| Compound | Case | Method | Result |
|---|---|---|---|
| GeH<sub>4</sub> + BCl<sub>3</sub> → GeH<sub>3</sub>Cl + BHCl<sub>2</sub> TS (ligand exchange, gas phase) | singlet path | ωB97X-D3(BJ) | interatomic distance R(B-H) of the incipient bond 1.26 angstrom; Mayer bond order (MBO) of the B–H bond being formed 0.60 |
| reactant complex of the gas-phase addition Mo((CH3)3CN)2(N(CH3)2)2 + BH3 → MoH(BH2NC(CH3)3)((CH3)3CN)(N(CH3)2)2 | singlet | ωB97X-D3(BJ) | B–H separation for the bond that undergoes scission in the reaction 1.29 angstrom; B-H MBO (bond broken on reaction) 0.66; molybdenum–hydrogen distance for the bond that the reaction forms 1.94 angstrom; MBO of the Mo–H bond that forms in the reaction 0.28; boron–nitrogen distance for the bond that the reaction forms 3.32 angstrom; MBO of the B–N bond that forms in the reaction 0.00 |